First-principles data

When BaLaScO4 (space group Cmcm) is calculated with r²SCAN, the theoretical density is 5.85 g/cm^3, the formation energy with respect to competing phases is -1 meV/atom and the cohesive energy of the solid is 6.61 eV atom⁻¹.

When Cr3Si-type Nb₃Pt is calculated with GGA-PBE, the theoretical density is 11.26 g/cm^3, the formation energy with respect to competing phases is -48 meV/atom, the cohesive energy of the solid is 7.04 eV atom⁻¹ and the density of states at the Fermi level is 1.41 per eV per atom. As measured, it has a density of 11.5 g/cm³.

When CoAl₂ (space group #139) is calculated with r²SCAN, the theoretical density is 4.88 g/cm^3, the cohesive energy of the solid is 4.36 eV atom⁻¹ and the density of states at the Fermi level is 0.201 per eV per atom.

When CoRhTe₂I₂ (space group #8) is calculated with r2SCAN+rVV10, the theoretical density is 6.85 g/cm^3, the formation energy with respect to competing phases is 78 meV/atom and the cohesive energy of the solid is 3.40 eV atom⁻¹.

When TiVS₂ (space group #187) is calculated with r²SCAN, the theoretical density is 4.59 g/cm^3, the formation energy with respect to competing phases is 160 meV/atom, the cohesive energy of the solid is 5.14 eV atom⁻¹ and the density of states at the Fermi level is 0.44 per eV per atom.

When Li3SbO4 (space group P2/c) is calculated with r²SCAN, the theoretical density is 4.55 g/cm^3 and the cohesive energy of the solid is 4.35 eV atom⁻¹.

When MgMn₆In₄Ge₂ (space group #38) is calculated with r²SCAN, the theoretical density is 6.86 g/cm^3, the formation energy with respect to competing phases is 58 meV/atom, the cohesive energy of the solid is 3.04 eV atom⁻¹ and the density of states at the Fermi level is 0.37 per eV per atom.

We ran r²SCAN on Nb₃Sb₂Te₅ (space group #217) and found that its theoretical density is 7.96 g/cm^3, its formation energy with respect to competing phases is 6 meV/atom and its cohesive energy of the solid is 4.04 eV atom⁻¹.

When SrVHO₂ (space group #123) is calculated with r²SCAN, the theoretical density is 5.04 g/cm^3, the formation energy with respect to competing phases is -67 meV/atom and the cohesive energy of the solid is 5.18 eV atom⁻¹.

When Sr₂FeOsO₆ (space group #14) is calculated with r²SCAN, the theoretical density is 7.06 g/cm^3, the formation energy with respect to competing phases is -68 meV/atom and the cohesive energy of the solid is 5.58 eV atom⁻¹.

We ran r2SCAN+U on MnTcO₃ (space group #2) and found that its theoretical density is 5.94 g/cm^3 and its formation energy with respect to competing phases is 21 meV/atom.

We ran r2SCAN+rVV10 on BaBiO2Cl (space group P-4m2) and found that its theoretical density is 6.33 g/cm^3, its formation energy with respect to competing phases is 25 meV/atom and its cohesive energy of the solid is 4.64 eV atom⁻¹.

We ran r²SCAN on LiGdAl₂ (space group #225) and found that its theoretical density is 4.44 g/cm^3, its cohesive energy of the solid is 3.42 eV atom⁻¹ and its density of states at the Fermi level is 0.22 per eV per atom.

We ran r2SCAN+rVV10 on Ba2BiH (space group I4/mmm) and found that its theoretical density is 5.98 g/cm^3, its formation energy with respect to competing phases is 308 meV/atom, its cohesive energy of the solid is 3.08 eV atom⁻¹ and its density of states at the Fermi level is 0.53 per eV per atom.

We ran GGA-PBE on V2O(PO4) (space group I41/amd) and found that its theoretical density is 3.89 g/cm^3, its formation energy with respect to competing phases is 33 meV/atom, its cohesive energy of the solid is 5.89 eV atom⁻¹ and its density of states at the Fermi level is 0.71 per eV per atom.

When KNaB₂S₄ (space group #2) is calculated with r2SCAN+rVV10, the theoretical density is 2.20 g/cm^3 and the cohesive energy of the solid is 4.27 eV atom⁻¹.

When TlBiOF2 (space group P21/m) is calculated with r²SCAN, the theoretical density is 7.75 g/cm^3, the formation energy with respect to competing phases is 37 meV/atom and the cohesive energy of the solid is 3.68 eV atom⁻¹.

When LiCeNi₄As₄ (space group #65) is calculated with r²SCAN, the theoretical density is 7.02 g/cm^3, the formation energy with respect to competing phases is 67 meV/atom, the cohesive energy of the solid is 4.18 eV atom⁻¹ and the density of states at the Fermi level is 0.55 per eV per atom.

When silicon diarsenide (space group #164) is calculated with r2SCAN+rVV10, the theoretical density is 4.43 g/cm^3, the formation energy with respect to competing phases is 185 meV/atom, the cohesive energy of the solid is 3.57 eV atom⁻¹ and the density of states at the Fermi level is 0.27 per eV per atom. Experimentally, SiAs2 (Pbam) has a density of 4.3 g/cm³.

When fcc elemental rubidium is calculated with r²SCAN, the theoretical density is 1.49 g/cm^3, the formation energy with respect to competing phases is 2 meV/atom, the cohesive energy of the solid is 0.75 eV atom⁻¹ and the density of states at the Fermi level is 0.84 per eV per atom. When Rb (Im-3m) is measured, the density is 1.53 g/cm³ (at STP) and the cohesive energy is 82 kJ/mol (sublimation energy).

We ran r2SCAN+U on bismuth iron oxide (space group #160) and found that its theoretical density is 7.99 g/cm^3 and its formation energy with respect to competing phases is 23 meV/atom. Measurements on BiFeO3 (perovskite, R3c) find a density of 8.331 g/cm³ (from unit-cell volume).

We ran r²SCAN on CuCrF₅ (space group #15) and found that its theoretical density is 4.15 g/cm^3 and its cohesive energy of the solid is 4.22 eV atom⁻¹.

When mixed-valence perovskite CsAuCl₃ is calculated with r2SCAN+rVV10, the theoretical density is 4.98 g/cm^3, the formation energy with respect to competing phases is -29 meV/atom and the cohesive energy of the solid is 3.03 eV atom⁻¹.

When MnPt₂(CN)₄ (space group #2) is calculated with GGA-PBEsol, the theoretical density is 6.84 g/cm^3 and the density of states at the Fermi level is 0.17 per eV per atom.